| formula | symmetry | method | remark | EPC constant λ | electron MFP at 300 K [nm] |
|---|---|---|---|---|---|
| L12 AlCu$_{3}$ | - | DFT-r2SCAN | - | 0.280 | 18.68 |
| monoclinic Al$_{2}$Mo$_{3}$Nb$_{2}$Ta | C2, no. 5 | DFT-r2SCAN | doubtful | 0.951 | 1.425 |